## Ta₁₁Ir₄ (P4₂/mnm, no. 136)
DFT-PBEsol results
magnetic moment per atom: 0.00 μB/atom

## Ca₈PbZnFe₆Si₁₆O₄₈ (C2, no. 5)
r2SCAN+U results
remark: the magnetic order is undecided
magnetic moment per atom: 0.10 μB/atom

## CuZnGaS3 (I-42d)
DFT-HSE06 results
magnetic moment per atom: 0.00 μB/atom

## CaYCuAs2 (P63mc)
DFT-r2SCAN results
magnetic moment per atom: 0.00 μB/atom

## Na₂CdSnS₄ (I4̄, no. 82)
HSE06+D3 results
magnetic moment per atom: 0.00 μB/atom

## Mg₂₄Ni₇CoO₃₂ (Pm3̄m, no. 221)
r2SCAN+U results
magnetic moment per atom: 0.02 μB/atom

## TaMoO₅ (C2/c, no. 15)
DFT-r2SCAN results
magnetic moment per atom: 0.00 μB/atom

## Sn5Se6 (C2/m)
r2SCAN+rVV10 results
magnetic moment per atom: 0.00 μB/atom

## LiLuF4 (I41/a)
DFT-r2SCAN results
magnetic moment per atom: 0.00 μB/atom

## InGeO3 (P-31m)
DFT-r2SCAN results
magnetic moment per atom: 0.00 μB/atom

## Ta₅B₆ (Cmmm, no. 65)
DFT-PBEsol results
magnetic moment per atom: 0.00 μB/atom

## Ca₃Bi₄ (Cmcm, no. 63)
r2SCAN+rVV10 results
magnetic moment per atom: 0.00 μB/atom

## RbY(SeO4)2 (I-4)
DFT-r2SCAN results
magnetic moment per atom: 0.00 μB/atom

## Sc₂W₃O₁₂ (Pbcn, no. 60)
DFT-HSE06 results
magnetic moment per atom: 0.00 μB/atom

## CaMg₂₄Zn₇Te₃₂ (P4̄3m, no. 215)
HSEsol results
magnetic moment per atom: 0.00 μB/atom

## Mo3N2 (C2/m)
DFT-r2SCAN results
magnetic moment per atom: 0.00 μB/atom

## Ba₂OBr₂ (Ibam, no. 72)
DFT-HSE06 results
magnetic moment per atom: 0.00 μB/atom

## Ni₃SiH (Pm3̄m, no. 221)
DFT-r2SCAN results
magnetic moment per atom: 0.00 μB/atom

## Zn4O3S (I-42m)
r2SCAN+rVV10 results
magnetic moment per atom: 0.00 μB/atom

## CdMo₆Se₈ (R3̄, no. 148)
DFT-r2SCAN results
magnetic moment per atom: 0.00 μB/atom

## TbNb₆Sn₆ (P6/mmm, no. 191)
DFT-r2SCAN results
remark: 4f moments left out
magnetic moment per atom: 0.00 μB/atom

## Zr₈N₅ (P4̄m2, no. 115)
DFT-PBEsol results
magnetic moment per atom: 0.00 μB/atom

## AlSb₃O₆ (Cmc2₁, no. 36)
r2SCAN+rVV10 results
magnetic moment per atom: 0.00 μB/atom

## BaMg3Sn9 (C2/m)
DFT-r2SCAN results
magnetic moment per atom: 0.00 μB/atom

## Ca₂Ti₂O₅Cl₂ (I4/mmm, no. 139)
r2SCAN+rVV10 results
magnetic moment per atom: 0.00 μB/atom

## Ag₅Se₃ (P1̄, no. 2)
r2SCAN+rVV10 results
magnetic moment per atom: 0.00 μB/atom

## Na2SiN2 (Ibam)
DFT-r2SCAN results
magnetic moment per atom: 0.00 μB/atom

## Ca12Ti11Si(BO3)24 (P-1)
DFT-r2SCAN results
magnetic moment per atom: 0.00 μB/atom

## ScTa₃O₉ (C2/c, no. 15)
DFT-r2SCAN results
magnetic moment per atom: 0.00 μB/atom

## Sc2GaTe (Cmcm)
DFT-r2SCAN results
magnetic moment per atom: 0.00 μB/atom

## Mg₂Hg₃S₅ (I4̄m2, no. 119)
r2SCAN+rVV10 results
magnetic moment per atom: 0.00 μB/atom

## HfTi₅C₄ (C2/m, no. 12)
DFT-PBEsol results
magnetic moment per atom: 0.00 μB/atom